Computed values

germanium disulfide (GeS2) (P42/nmc, tetragonal), temperature: 300 | HSE06+D3 | component of the lattice thermal conductivity tensor along c at 300 K (DFT-HSE06, BTE) 1.58 W/m-K
CdInAlS4 (I-4, tetragonal), temperature: 300 | HSE06 hybrid DFT | component of the lattice thermal conductivity tensor along c at 300 K (DFT-HSE06, BTE) 7.85 W/m-K
Cu2HgSiTe2Se2 (C2, monoclinic), temperature: 300 | HSE06 hybrid DFT | component of the lattice thermal conductivity tensor along c at 300 K (DFT-HSE06, BTE) 1.66 W/m-K
PrAlO3 (R-3c), temperature: 300 | HSE06 hybrid DFT | component of the lattice thermal conductivity tensor along c at 300 K (DFT-HSE06, BTE) 9.93 W/m-K
Th2N2Se (P-3m1, trigonal), temperature: 300 | HSE06 hybrid DFT | component of the lattice thermal conductivity tensor along c at 300 K (DFT-HSE06, BTE) 8.05 W/m-K
ordered AgGaTe0.5Se1.5 (C2, monoclinic), temperature: 300 | HSE06 hybrid DFT | component of the lattice thermal conductivity tensor along c at 300 K (DFT-HSE06, BTE) 1.23 W/m-K
GaGeO3 (P-31m, trigonal), temperature: 300 | HSE06 hybrid DFT | component of the lattice thermal conductivity tensor along c at 300 K (DFT-HSE06, BTE) 23.66 W/m-K
ordered AlSb0.75As0.25 (I-42m, tetragonal), temperature: 300 | HSE06 hybrid DFT | component of the lattice thermal conductivity tensor along c at 300 K (DFT-HSE06, BTE) 37.64 W/m-K
Ga4GeSb2Te (I-4, tetragonal), temperature: 300, grain: 20 | HSE06 hybrid DFT | component of the lattice thermal conductivity tensor along c at 300 K (DFT-HSE06, BTE) 11.84 W/m-K
CuZn3InS5 (P1, triclinic), temperature: 300 | HSE06 hybrid DFT | component of the lattice thermal conductivity tensor along c at 300 K (DFT-HSE06, BTE) 10.92 W/m-K
Ho2Be2SiO7 (P-421m), temperature: 300 | HSE06 hybrid DFT | component of the lattice thermal conductivity tensor along c at 300 K (DFT-HSE06, BTE) 8.44 W/m-K
Mg2HgCdSe4 (I-42m), temperature: 300 | HSE06 hybrid DFT | component of the lattice thermal conductivity tensor along c at 300 K (DFT-HSE06, BTE) 2.06 W/m-K